According to PBEsol, V4CrMo3 intermetallic [Fmmm, no. 69] has a lowest optical phonon at the zone centre (negative if imaginary) of 173.5 cm⁻¹.

According to PBEsol, FeMg2 intermetallic [Cmcm, no. 63] (remark: without LO-TO splitting) has a highest zone-center phonon frequency of 321 cm⁻¹.

At the HSE06 level, Mg2Sc2Zr intermetallic [I4/mmm, no. 139] shows a formation energy of -0.06 eV per atom.

According to PBEsol, LiCNS [R3m, no. 160] (remark: without LO-TO splitting) has a highest zone-center phonon frequency of 2167 cm⁻¹.

According to HSE06, CdAg2GeS4 [I-42m, no. 121] (-2% axial strain in the [100] direction) has a lowest optical phonon at the zone centre (negative if imaginary) of 41.11 cm⁻¹.

According to r2SCAN+D3(BJ), Ga3P2As [P3m1, no. 156] (-1.5% equibiaxial strain in (0001)) has a computed band gap of 1.57 eV.

At the PBEsol level, cesium indium bromide (CsInBr2) [R-3m, no. 166] (+1.5% equibiaxial strain in (0001)) shows an energy relative to the unstrained cell of 0.735 meV/atom and a mean in-plane stress, positive in tension of 0.194 GPa.

At the MACE-MPA-0 (machine-learned potential) level, Ga5SbAs4 [I-4, no. 82] shows a lowest optical phonon at the zone centre (negative if imaginary) of 75.84 cm⁻¹.

According to r2SCAN, TaAuAl intermetallic [I4mm, no. 107] has a density of states within about 0.2 eV of the Fermi level of 0.504 states/eV per atom, a mean Fermi velocity of 4.321 10⁵ m/s, a Drude plasma energy (mean over directions) of 4.336 eV, a Drude plasma energy (in the basal plane) of 4.802 eV, a Drude plasma energy (along c) of 3.206 eV and a resistivity times mean free path, ρλ (mean over directions) of 13.02 10⁻¹⁶ Ω m².

At the HSE03 level, Ti2VCu intermetallic [P42/mmc, no. 131] shows a computed band gap of 0.00 eV.

According to LDA, magnesium tin sulfide (MgSn2S3) [Immm, no. 71] (remark: doubtful: it includes the strain energy of another functional's geometry) has a formation energy of -0.81 eV per atom.

According to SevenNet-l3i5 (machine-learned potential), Cr2Pt4NiPd intermetallic [I4/mmm, no. 139] has a volume of 14.4 Å³ per atom.